Calculated properties

* PtPdSi₂ (space group Pmn2₁), (100)-oriented surface, 3.6 Å slab: DFT (PBE) vacuum work function 4.90 eV
* Fe₂PtNi (space group Pmmm), (110)-oriented surface, 4.3 Å slab: DFT (PBE) vacuum work function 4.89 eV
* hcp nickel, (0001)-oriented surface, 10.0 Å slab: DFT (r2SCAN) vacuum work function 5.05 eV; vs lab value: Ni (fcc, Fm-3m): work function 5.15 eV
* Al₄Ta₃NbTe₁₆, nanosheet: DFT (PBE) vacuum work function 4.69 eV
* AgCu₂ (space group P-3m1), (11-20)-oriented surface, 6.7 Å slab: DFT (r2SCAN) vacuum work function 4.19 eV
* body-centered cubic gold, (111)-oriented surface, 9.4 Å slab: rSCAN vacuum work function 5.02 eV; vs lab value: Au (fcc, Fm-3m): work function 5.31 eV ((111) face)
* C40 molybdenum disilicide, (0001)-oriented surface, 11.0 Å slab: revPBE vacuum work function 4.05 eV; vs lab value: MoSi2 (I4/mmm): work function 4.73 eV
* MgAl2, (11-20) film, about 7 Å thick ({110} on the underlying cubic axes), with In for the outermost Al: DFT-LDA vacuum work function 3.89 eV